Computed values

amorphous Al$_2$O$_3$ film surface with an areal OH density of 7.2/nm², reaction MoCl5 → MoCl4* + Cl* at a full inhibitor layer of 1-octanethiol (bound by OctSH + OH* → C8H17S* + H2O; 4.5 per nm²), surface cell area 1.11 nm², p = 10 Pa by transition-state theory on HSE06-D3(BJ)//r2SCAN+rVV10 (remark: not checked against measurements; from a constrained structure, not a true saddle; its electronic state is in doubt; one patch of a glass that a learned potential made; the slab has a lower form; with estimated vibrations) -> log10 of the surface reaction rate constant relative to the adsorbed state, k in s⁻¹, T = 400 °C -8.6
the aqueous reaction HF + H8F2O5Si5 (SMILES F[Si]1(F)O[SiH2]O[SiH2]O[SiH2]O[SiH2]O1) → SiF3(OSiH2OSiH2OSiH2OSiH2OH), undissociated molecules at 1 mol/L in pure water, no explicit solvent by ωB97M-V/SMD//B3LYP-D4 (remark: checked against only a few measurements; the continuum hydrates HF too weakly) -> reaction Gibbs energy Δ$_r$G at 25 °C 4.1 kJ mol⁻¹, E$_{el}$(products) − E$_{el}$(reactants) -32.6 kJ mol⁻¹
2H-MoTe$_2$ (P63/mmc) with 12.5% of the Mo atoms replaced by Nb (1.6×10²¹ cm⁻³), layered bulk crystal, periodic neutral dopants, pristine r2SCAN+rVV10 cell, no SOC by HSE06 on r2SCAN+rVV10 geometries (remark: not checked against measurements) -> Fermi level depth below the valence band maximum (undoped host, rigid-band approximation, same hole concentration) 0.238 eV, DOS at the Fermi level in the rigid-band approximation (undoped host, same hole density) 1.8e+22 per eV per cm³
Ti$_2$AlN in P6$_3$/mmc, hexagonal, copper interstitial defect by PBEsol on r2SCAN geometries (remark: not checked against measurements) -> impurity formation energy of Cu with μ_Cu = E$_{bulk}$(Cu) 1.19 eV
reaction AlH2(Cp)* → AlH(Cp)* + H* on Al-terminated Al3Ta(110) by optB88-vdW//rev-vdW-DF2 (remark: the same calculation in rev-vdW-DF2 missed its lab check; the top lies below the separated reactants or products) -> E$_{TS}$ − E$_{IS}$, with the adsorbed reactant as initial state 0.74 eV, apparent activation energy relative to the gas-phase reactant -1.70 eV
a-InGaZnO$_4$ (cooling rate 3 K/ps), Ga atom (bonded to 4 O; 2.97 Å from the defect) at an O vacancy holding one H (charge +1; as H on metal; the missing O was bonded to 2 In and 1 Zn; nearest metals Zn at 2.1 Å, In at 2.1 Å, In at 2.1 Å, Ga at 3.0 Å and Zn at 3.5 Å) by r2SCAN (remark: not checked against measurements; a learned potential made the glass; without the cell's charged background, about 0.2 eV higher per unit of positive charge; with the core hole its sign may differ) -> Ga 1s BE shift (initial state only) vs. mean Ga BE of the defect-free film 0.47 eV, initial-state Ga 1s core-level shift (CLS) from the same atom's binding energy in the pristine structure 0.26 eV
Ni(CH$_2$CHCH$_2$)$_2$_ad → Ni(CH$_2$CHCH$_2$)(CH$_2$CCH$_2$)_ad + H_ad on δ-Ni$_2$Si (100) (Ni-terminated, axes b < a < c) by harmonic transition-state theory on r2SCAN+rVV10//rev-vdW-DF2 (remark: the same calculation in rev-vdW-DF2 missed its lab check on barriers) -> lg(k$_{fwd}$/s⁻¹) at 200 °C 5.7, lg(k$_{fwd}$/s⁻¹) at 300 °C 7.0, lg(k$_{fwd}$/s⁻¹) at 400 °C 7.9, log₁₀(k_−1/s⁻¹), reverse step, per site with θ = 1 for each reacting adsorbate, T = 300 °C 7.5, base-10 logarithm of the reactive sticking coefficient at 300 °C 0.0
atomic O adsorbed on Mo/N-terminated β-Mo2N(001) by optB88-vdW//rev-vdW-DF2 (remark: the same calculation in rev-vdW-DF2 missed its lab check) -> formation energy relative to H$_2$O(g) and H$_2$(g) -1.00 eV
a-InZnO (In:Zn = 1:1), In atom (neighbours O at 2.10, 2.21, 2.28, 2.37 and 2.45 Å; H at 1.84 Å; nearest metal In at 3.12 Å; 1.84 Å from the defect) at interstitial H (charge -1; as H on metal; nearest metals In at 1.8 Å, Zn at 1.9 Å, In at 2.5 Å, In at 2.8 Å and Zn at 2.8 Å) by r2SCAN ΔSCF (remark: not checked against measurements; a learned potential made the glass; usually not the lowest form at this charge; without the cell's charged background, about 0.2 eV higher per unit of positive charge) -> ΔBE(In 3d) relative to the In mean in the defect-free film 0.21 eV
monoclinic HfO2 in P21/c, interstitial F, charge -1, atom: F with 3 Hf at 2.14 to 2.46 Å and 6 O at 2.25 to 2.58 Å, part of the defect by PBEsol ΔSCF on r2SCAN geometries (remark: such values missed their lab check, which had only other elements) -> F 1s XPS chemical shift vs. F on the O site (q = +1) -2.10 eV
thermal ALD of molybdenum by successive exposures of Mo(110) to allyl(cyclopentadienyl)molybdenum dicarbonyl, NH$_3$ and H$_2$, doses: 10 Pa for 2 s then 100 Pa for 10 s then 100 Pa for 10 s, with 5 s purges by a mean-field microkinetic model on rev-vdW-DF2 (worse than guessing on published processes) (remark: this model missed its lab check; the precursor already loosens a ligand as it lands; the model has no sink for the precursor's carbon, so any that stays limits growth; no growth of Mo, with solid C favoured; that may be false, as this functional puts deposition too far uphill) -> net Mo atom uptake per ALD cycle at 100 °C 0.00 atoms/nm², net Mo atom uptake per ALD cycle at 300 °C 0.00 atoms/nm²
Ge, substitutional indium impurity paired with a hydrogen interstitial defect, at the measured lattice, charge 0, Cs symmetry, atom: the defect's H, with 1 Ge and 1 In as neighbours by r2SCAN (remark: the cell may be too small) -> maximum eigenvalue of the atom's 3×3 on-site Hessian block (all other atoms frozen) 15.8 eV/Å², on-site force constant along the intermediate principal axis (all other atoms fixed) 1.68 eV/Å², lowest eigenvalue of the single-atom Hessian (all other atoms frozen) 0.38 eV/Å², H − D isotopic difference in harmonic zero-point vibrational energy (ZPVE) 55 meV
Pb-doped polar orthorhombic Hf$_{0.5}$Zr$_{0.5}$O$_2$ (Pca2₁) with Pb on 9.38% of cation sites and charge-compensating vacancies on 4.69% of O sites, cell and ions relaxed to zero stress, single Zr$_{15}$Hf$_{14}$Pb$_3$O$_{61}$ SQS cell by PBEsol (remark: not checked against measurements) -> bulk modulus (Voigt–Reuss–Hill average) 160 GPa, VRH shear modulus 83 GPa
SiH$_2$(CH$_3$)$_2$* dissociation to SiH(CH$_3$)$_2$* + H* at the (111) surface of copper by harmonic transition-state theory on rev-vdW-DF2 (remark: this method missed its lab check on barriers) -> lg(k$_{fwd}$/s⁻¹) at 200 °C 12.3, lg(k$_{fwd}$/s⁻¹) at 300 °C 12.4, lg(k$_{fwd}$/s⁻¹) at 400 °C 12.4, log₁₀(k_−1/s⁻¹), reverse step, per site with θ = 1 for each reacting adsorbate, T = 300 °C 9.9, base-10 logarithm of the reactive sticking coefficient at 300 °C -0.1
amorphous mixed oxide of indium, gallium and zinc in the atomic proportions 1:1:2, O atom (bonded to 2 Ga and 1 Zn; 2.66 Å from the defect) at an O vacancy (charge +2; the missing O was bonded to 2 In and 1 Ga; nearest metals In at 2.2 Å, Ga at 2.5 Å, In at 2.5 Å, Zn at 3.4 Å and In at 3.9 Å) by HSE06 on r2SCAN geometries (remark: such values missed their lab check; a learned potential made the glass; includes a lasting rearrangement of the glass) -> ¹⁷O QCC (C_Q) 5.10 MHz
O-deficient, Sr-doped monoclinic HfO$_2$ (P21/c), 6.25% of cation sites holding Sr and 3.12% of O sites empty for charge neutrality, cell and ions relaxed to zero stress, single Hf$_{30}$Sr$_2$O$_{62}$ SQS cell by PBEsol -> tr(ε^S)/3 (static, relative) 18.6, smallest principal component of the clamped static dielectric tensor 15.9, ε$_2$^S (static, ε$_1$^S ≤ ε$_2$^S ≤ ε$_3$^S, principal values) 19.6, highest principal static relative permittivity at constant strain 20.5